Simulation summary

Task: estimate the rev-vdW-DF2//r2SCAN+rVV10 result for the etch step SF6(g) → 2 F (each on 2 Hf) + SF4 (on 1 O) (SF6 breaking its S-F bond) on clean monoclinic HfO2(001) surface (lateral cell area of 1.06 nm²) (remark: not checked against measurements; the surface is metastable, as it has a lower form).
Answer: E_ads of the reactant prior to reaction (more negative = stronger binding) -0.24 eV and reaction energy relative to the separated reactants -3.20 eV

Task: estimate the binary-encounter-Bethe (BEB) theory on Hartree-Fock orbitals with an ωB97M-V threshold result for gaseous SnHEt2 (name: diethylhydridotin) (remark: not checked against measurements).
Answer: total electron ionization cross section at 50 eV 15.4 Å², total electron ionization cross section at 70 eV 15.9 Å², total electron ionization cross section at 100 eV 15.1 Å², total electron ionization cross section at 200 eV 11.5 Å², total electron ionization cross section at 500 eV 6.58 Å² and total electron ionization cross section at 1000 eV 3.94 Å²

Task: estimate the rev-vdW-DF2 result for SiOCH3* -> CH3O* + Si* on TaSi2(10-12) with Si termination (remark: not checked against measurements).
Answer: reaction energy at infinite separation of the adsorbed species -0.17 eV

Task: estimate the B2GP-PLYP-D3(BJ)//ωB97X-D3(BJ) result for gas-phase TeH⁺ production via e⁻ + TeH(SiH3) → TeH⁺ + SiH3 + 2e⁻ (remark: not checked against measurements).
Answer: thermodynamic energy threshold E_thr at 0 K 11.61 eV